gas-phase abstraction MoH2(EtCp)2 + NH2 → MoH(EtCp)2 + NH3
functional: ωB97X-D3(BJ)
charge on Mo in the first product from Hirshfeld population analysis: 0.36 e
new N–H bond length in the second product: 1.01 Å
MBO of the newly formed N–H bond in product 2: 1.00
Hirshfeld partial charge q(N) in the second product: -0.33 e

O2 on Rh(111) with 9.9 preadsorbed CO per nm², 1.01 nm² cell
functional: r2SCAN+rVV10//rev-vdW-DF2
remark: the same calculation in rev-vdW-DF2 missed its lab check on clean surfaces; the slab's lower magnetic state isn't used
adsorption energy E_ads (negative = bound): -1.09 eV

hydroxylated monoclinic ZrO2(001), with 7.5 bridging OH per nm², reaction O-H* + ZnEt2 → O-ZnEt* + C2H6 (first ligand exchange), 1.07 nm² cell
functional: rev-vdW-DF2//r2SCAN+rVV10
remark: not checked against measurements
energy change on reactant adsorption (adsorbed minus separated): -0.84 eV
reaction energy from separated reactants to separated products: -1.79 eV
energy of the separated products relative to the separated reactants for the best site identified: -1.83 eV
ΔE (separated reactants → adsorbed products, before desorption): -1.96 eV
ΔE_des (gaseous product): 0.17 eV

CHCHCHC* + O* -> CCHCHC* + OH* on Ir (100)
functional: harmonic transition-state theory on RPBE//rev-vdW-DF2
common logarithm of the rate constant of the forward reaction in s⁻¹ per site, at 200 °C and unit coverages: 5.0
common logarithm of the rate constant of the forward reaction in s⁻¹ per site, at 300 °C and unit coverages: 6.3
common logarithm of the rate constant of the forward reaction in s⁻¹ per site, at 400 °C and unit coverages: 7.3
base-10 logarithm of the per-site reverse rate constant in s⁻¹ at 300 °C and unit coverages: 4.1

bare MgO(100), one impact of a neutral 25 eV Ar atom, incident along the normal, on a line that passes 1.09 Å from O at the top and 1.11 Å from Mg at the top, slab at 0 K, at the moment of the greatest force on the projectile
functional: r2SCAN molecular dynamics
remark: one trajectory, not a mean
force felt by the impacting particle: 27.4 eV/Å
distance between the projectile and the nearest Mg atom: 1.67 Å
projectile depth d below the host's uppermost atom (d < 0 above it): -1.04 Å

Be-doped wurtzite Zn0.67Mg0.33O with Be on 4.17% of cation sites, stress-free, one quasi-random Zn30Mg16Be2O48 cell, single domain
functional: DFT-HSE06
remark: not checked against measurements
piezoelectric tensor element e33: 1.31 C/m2
piezoelectric tensor element e31: -0.58 C/m2
piezoelectric tensor element e15: -0.42 C/m2
e31,f: -1.23 C/m2

metathesis reaction WOF4 + SiH2I2 → WOF3I + SiH2FI in the gas phase
functional: ωB97X-D3(BJ)
r_W–I (new bond in product 1): 2.61 Å
Mayer bond order (MBO) of the newly formed W–I bond in the first product: 1.15
charge on W in the first product from Hirshfeld population analysis: 0.86 e
new Si–F bond length in the second product: 1.60 Å
MBO of the newly formed Si–F bond in product 2: 1.11
Hirshfeld partial charge q(Si) in the second product: 0.39 e

(20-25)[1-210] symmetric tilt grain boundary of hcp Hf
functional: DFT-r2SCAN
remark: a lower structure may exist
shortest Hf–Hf interatomic distance: 2.95 Å